| crystal | case | functional | remark | result |
|---|---|---|---|---|
| unmodified ruthenium (0001) | ordered monolayer of the thiol C11H24S (R-SH → RS* + ½ H2, R = undecyl), 1-molecule cell, 5.29 molecules/nm² | rev-vdW-DF2 | not checked against measurements | monolayer formation energy per molecule from the uncoated substrate and the vapor (negative values favorable) -2.98 eV; reaction energy per unit area relative to the uncoated surface and gas-phase molecules (negative = favorable) -15.7 eV/nm²; substrate work function before coating 5.35 eV |
| unmodified tungsten (110) | ordered monolayer of the thiol C11H24S (R-SH → RS* + ½ H2, R = undecyl), 2-molecule cell, 4.04 molecules/nm² | BEEF-vdW on rev-vdW-DF2 geometries | not checked against measurements | monolayer formation energy per molecule from the uncoated substrate and the vapor (negative values favorable) -2.74 eV; substrate work function before coating 5.07 eV |
| unmodified copper (111) | ordered monolayer of the amine C6H7N (R-NH2 → RNH2*, R = phenyl), 1-molecule cell, 3.64 molecules/nm² | BEEF-vdW on rev-vdW-DF2 geometries | not checked against measurements | monolayer formation energy per molecule from the uncoated substrate and the vapor (negative values favorable) -0.50 eV; substrate work function before coating 4.98 eV |
| clean (0001) facet of α-phase Al₂O₃ | ordered monolayer of the alcohol C4H10O (R-OH → RO* + H*, R = butyl, H* on a surface anion), 1-molecule cell, 5.11 molecules/nm² | BEEF-vdW on rev-vdW-DF2 geometries | not checked against measurements | monolayer formation energy per molecule from the uncoated substrate and the vapor (negative values favorable) -1.78 eV |
| unmodified molybdenum (110) | ordered monolayer of the alkyne C8H6 (R-C≡CH → RCC* + ½ H2, R = phenyl), 2-molecule cell, 4.09 molecules/nm² | optB88-vdW on rev-vdW-DF2 geometries | not checked against measurements | monolayer formation energy per molecule from the uncoated substrate and the vapor (negative values favorable) -3.65 eV |